Simulation summary

compound & symmetry & system & functional & remark & result & experimental value \\
\hline
KB$_{4}$C$_{2}$N$_{3}$ & No. 38 & neutral N vacancy defect, under nitrogen-rich conditions & r2SCAN meta-GGA & - & ΔE$_{f}$ 6.92 eV & - \\
CsSc2SbTe2 & P-3m1 & (0001) surface & r2SCAN meta-GGA & - & surface energy γ 0.37 J/m2 & - \\
niobium nitride (NbN) & No. 129 & - & r2SCAN meta-GGA & - & enthalpy of formation -1.16 eV/atom & NbN (phase not stated): formation enthalpy = -236.4 kJ/mol (298.15 K) \\
cadmium germanium nitride (CdGeN$_{2}$) & No. 122 & - & HSE06+D3 & - & computed minimum vertical gap between the valence and conduction bands 2.18 eV; computed E$_{g}$^SOC 2.18 eV; mass density 6.97 g/cc; energy relative to competing phases 43 meV/atom & - \\
Mg$_{3}$Rh$_{2}$Cu$_{2}$CdSb$_{4}$(001) surface & No. 115 & - & r2SCAN meta-GGA & on the first side of (001), next to Cu and Mg & r2SCAN final-state (FS) energy of H$_{2}$ split into neighbouring adsorbates -0.56 eV & - \\
LaAuAl$_{3}$(100) surface & No. 107 & - & r2SCAN meta-GGA & - & surface energy γ 1.31 J/m2 & - \\
Sc7V9O24 & P1 & - & r2SCAN+U & the magnetic order is undecided & net magnetization 0.45 μB per atom & - \\
CsKLi$_{4}$Se$_{2}$S(001) surface & No. 129 & - & DD-RSH-CAM, as a correction to r2SCAN & - & E$_{vac}$ − E$_{VBM}$ (DD-RSH-CAM, lowest-energy surface) 2.61 eV; electron affinity (EA) from the DD-RSH-CAM hybrid functional -1.84 eV & - \\